Ti3B3N (space group Cmcm, #63) by r2SCAN+rVV10 → V/N 9.4 Å³/atom
Ta4CN3 (space group Pm-3m, #221) by r2SCAN meta-GGA → V/N 10.7 Å³/atom